DFT results

We ran r2SCAN on SmCuAl₃(001) [P4/nmm, no. 129] and found that its surface energy is 0.73 J/m2. When Pt₇Te(111) [Fm-3m, no. 225] is calculated with r2SCAN+rVV10, the surface energy is 1.21 J/m2. We ran r2SCAN+rVV10 on Ca₂SnTe₃(0001) [P-3m1, no. 164] and found that its surface energy is 0.40 J/m2. We ran r2SCAN on the (100) surface of TaNbN2 [Pmm2] and found that its surface energy is 3.29 J/m2.